DFT results

Calculations on a film of cubic FeCo(110) on rhombohedral RbLuS2(10-14) with r²SCAN+rVV10 (remark: this method failed a lab check: work of separation) yield a separation work of 1.31 J/m^2.
With r2SCAN meta-GGA, we obtain for Sr3Au/HfO2 (remark: a learned potential made the glass) a work function of the separated electrode of 2.57 eV.
Calculations on a film of cubic PtP2(100) on tetragonal InGaAs2(001) [zincblende (100)] with r²SCAN+rVV10 yield a separation work of 1.37 J/m^2, a minimum interfacial distance of 2.37 angstrom and an interfacial dipole energy of 1.71 eV.
With r²SCAN+rVV10 with HSE06 band edges, we obtain for tetragonal PbBrF(001) contacted by trigonal Ti2O(10-10) (remark: this method failed a lab check: a barrier's change between two metals on one substrate) a Schottky barrier height for electrons of 0.461 eV and a Schottky barrier height for holes of 2.80 eV.